Computed values

PBE0-D3(BJ)/SMD//B3LYP-D4 predicts that the aqueous oxidation of the Si-H bond of Si(AsH2)(SiH3)(OH)-H (a cluster model of silicon with arsenic) by H2O2 (stepwise oxidation mechanism, 3 additional explicit waters, etchant concentration 1 mol/L) (remark: this method missed its lab check; in ωB97M-V/SMD it lies below a neighboring minimum, so is no barrier from that side) has a Gibbs energy of the first transition state relative to the separated reactants (Si-O forms and H transfer, 25 °C) of 64.1 kJ/mol.
r2SCAN-D4/SMD//B3LYP-D4 predicts that the aqueous-phase oxidation of SiF3-SiH3 (a model cluster for silicon) by HO2⁻ at the Si-Si bond (stepwise oxidation mechanism, 3 additional explicit waters, etchant concentration 1 mol/L) (remark: this method missed its lab check; no saddle was found, so a constrained structure stands in for it) has a Gibbs energy of the first transition state relative to the separated reactants (Si-O forms, 25 °C) of 26.7 kJ/mol.